Simulation summary

r2SCAN+rVV10 predicts that the β-Ta2N(11-2-1)/cubic PbS(110) interface (remark: this method failed a lab check: work of separation) has a work of separation of 2.14 J/m².
r2SCAN+rVV10 predicts that P-3m1 Er2O2Se(01-11) on Fm-3m KF(100) has a work of separation of 0.543 J/m², a shortest distance across of 2.29 Å and an interface dipole of 2.82 eV.
r2SCAN+rVV10 gives the bct In(101)/MAX-phase Ti2GaN(10-10) interface a work of separation of 1.44 J/m², a shortest distance across of 2.52 Å and a contact potential of -0.0977 eV.
r2SCAN+rVV10 predicts that the fcc Cu(100)/cubic YN(100) interface (remark: this method failed a lab check: work of separation) has a work of separation of 1.88 J/m².
r2SCAN+rVV10 predicts that the cubic BP(110)/tetragonal Ga2AsP(112) [zincblende (110)] interface has a work of separation of 1.53 J/m², a shortest distance across of 2.03 Å and an interface dipole of 0.735 eV.
r2SCAN+rVV10 predicts that the cubic AlP(100)/rhombohedral RbLaO2(10-14) interface, fit 2 has a work of separation of 1.58 J/m², a shortest distance across of 1.78 Å and an interface dipole of 3.69 eV.
r2SCAN+rVV10 gives Pnma P2O5(100) on I4/mmm Sr4P2O(001) a work of separation of 0.282 J/m², a shortest distance across of 2.52 Å and an interface dipole of 0.401 eV.
r2SCAN+rVV10 predicts that Fm-3m Cs2TeCl6(110) on Pm-3m BaSnO3(110) has a work of separation of 1.07 J/m², a shortest distance across of 1.96 Å and an interface dipole of 0.288 eV.